Simulation summary

1. ordered Sc0.25Ga0.75N (P-6m2), external pressure of 4.5 GPa: GGA-PBE cell volume per atom 11.6 Å3/atom
2. CdMnSe2 (Cm), +2.25% strain along [001], no Poisson relaxation: GGA-PBEsol (remark: doubtful) mh* (harmonic average over directions) 0.398 mₑ
3. ordered In0.5Al0.5As0.5Sb0.5 (Pmm2), +2.4% uniaxial strain parallel to [001]: MACE-MPA-0+D3(BJ) (machine-learned potential) cell volume per atom 28.5 Å3/atom
4. Ni3Cu3In2 (R3m), external pressure of 3 GPa: r2SCAN meta-GGA lattice parameter a 4.180 Å, c-axis lattice parameter 20.56 Å, calculated density 9.550 g/cm³, mean nearest-neighbour (NN) spacing 2.542 Å
5. SnGe2S3 (P-3m1): GGA-PBEsol cell volume per atom 21.0 Å3/atom
6. Li2CrFeO4 (I-4m2): GGA-PBE ΔEf -1.77 eV per atom
7. SrZrO2I2 (P4mm): GW (G0W0 from PBE) calculated band gap Eg 2.79 eV
8. CaHgOS (P63mc): SevenNet-0 (machine-learned potential) (remark: without LO-TO splitting) highest optical phonon frequency at Γ 463 cm^-1
9. CsLuSn2O6 (I-42m): GGA-PBE cell volume per atom 14.2 Å3/atom
10. wurtzite gallium antimonide: PET-OMAD-S+D3(BJ) (machine-learned potential) cell volume per atom 27.5 Å3/atom
11. YMnSe3 (P63/mmc): revTPSS (remark: doubtful) density of states N(E) averaged over approximately EF ± 0.2 eV 0.221 states/eV per atom, near-EF spin polarization 81.02 %
12. EuPbTe2 (R-3m), -0.8% uniaxial strain parallel to [0001]: GGA-PBE lattice parameter a 4.659 Å, c-axis lattice parameter 22.67 Å, calculated density 7.180 g/cm³, mean nearest-neighbour (NN) spacing 3.281 Å, smallest first-neighbour distance of lead 3.299 Å, distance from lead to the furthest atom in its first coordination sphere 3.299 Å